zinc-blende GaSb (space group F-43m), +2.25% shear strain between [110] and [001] by HSE06 → computed band gap E_g 0.70 eV; vs observed: unstrained GaSb (zincblende, F-43m): band gap = 0.75 eV (300 K)